DFT results

1. the gas-phase ion-pair formation e⁻ + ScH(vinyl)2 → ScH(vinyl)⁺ + C2H3⁻ + e⁻: ωB97M-V//ωB97X-D3(BJ) (remark: not checked against measurements) thermochemical threshold E_th(0 K) 8.92 eV
2. dissociative electron capture by Se(CF3) in the gas phase to form Se⁻ and CF3: CCSD(T)//ωB97X-D3(BJ) (remark: not checked against measurements) thermochemical threshold E_th(0 K) 0.62 eV
3. the gas-phase dissociative ionization e⁻ + EtCOMe → CH3CO + C2H5⁺ + 2 e⁻, parent molecule: 2-butanone: r2SCAN-D4//ωB97X-D3(BJ) thermochemical threshold E_th(0 K) 11.51 eV
4. gas-phase DEA reaction InOBr + e⁻ → InBr + O⁻: ωB97M-V//ωB97X-D3(BJ) (remark: not checked against measurements) thermochemical threshold E_th(0 K) 0.65 eV